DFT results

Calculations on Nb1 O1 S1 in No. 65 with DFT (PBE) yield a lattice constant a of 6.789 Å, a unit cell dimension b of 8.625 Å, a cell length c of 3.205 Å, a D_calc of 4.989 g/cc, a mean nearest-neighbour distance of 2.191 Å and a min. O–1NN distance of 2.052 Å.
Calculations on Li2 Mn1 O4 Sn1 in No. 74 with PBE+U yield a magnetic moment of 0.00 Bohr magnetons per atom.